r2SCAN+rVV10 run on Hf3Si2 in P4/mbm, cadmium-on-hafnium substitution (4-fold site), 16.7% Cd substitution finished: mean density of states in a window of roughly ±0.4 eV centred on EF = 0.384 states/eV per atom